{"formula": "RuAl", "sg": "#187", "xc": "DFT-PBEsol", "remark": "without LO-TO splitting", "highest optical phonon frequency at Γ [1/cm]": 394}
{"formula": "Ni₄NbGe₃", "sg": "#6", "xc": "PET-OMat-S (machine-learned potential)", "remark": "without LO-TO splitting", "highest optical phonon frequency at Γ [1/cm]": 277}
{"formula": "MoS₂", "case": "2D sheet, -1.6% in-plane uniaxial strain perpendicular to the shortest lattice vector", "xc": "non-SCC DFTB+LJ (tight binding)", "remark": "without LO-TO splitting", "highest optical phonon frequency at Γ [1/cm]": 731}
{"formula": "Sr2SiN2Cl2", "sg": "C2/m", "xc": "DFT-PBE", "remark": "without LO-TO splitting", "highest optical phonon frequency at Γ [1/cm]": 1232}
{"formula": "HfNi₂", "sg": "#227", "case": "same cell size and shape as HfZn₂", "xc": "PET-OMat-S (machine-learned potential)", "remark": "without LO-TO splitting", "highest optical phonon frequency at Γ [1/cm]": 225}
{"formula": "Cu₆PAs", "sg": "#123", "xc": "DFT-PBE", "remark": "without LO-TO splitting", "highest optical phonon frequency at Γ [1/cm]": 244}
{"formula": "TeSe₃", "sg": "#123", "case": "+1.6% uniaxial strain parallel to [001]", "xc": "PET-OMAD-S (machine-learned potential)", "remark": "without LO-TO splitting", "highest optical phonon frequency at Γ [1/cm]": 146}
{"formula": "InAlPSb", "sg": "#115", "xc": "DFT-PBEsol", "remark": "without LO-TO splitting", "highest optical phonon frequency at Γ [1/cm]": 371}
{"formula": "ZrWN₂", "sg": "#156", "xc": "SevenNet-0 (machine-learned potential)", "remark": "without LO-TO splitting", "highest optical phonon frequency at Γ [1/cm]": 714}
{"formula": "Be₂Ta", "sg": "#227", "case": "at p = 9 GPa", "xc": "DFT-r2SCAN", "remark": "without LO-TO splitting", "highest optical phonon frequency at Γ [1/cm]": 697}
{"formula": "Ge₃Si₃N₈", "sg": "#44", "case": "(001) in-plane biaxial strain of -1.5%", "xc": "DFT (LDA)", "remark": "without LO-TO splitting", "highest optical phonon frequency at Γ [1/cm]": 949}
{"formula": "Cd₄Te₃Se", "sg": "#215", "case": "(111) biaxial strain, ε_∥ = +3%, ε_⊥ = 0", "xc": "Stillinger-Weber (force field)", "remark": "without LO-TO splitting", "highest optical phonon frequency at Γ [1/cm]": 217}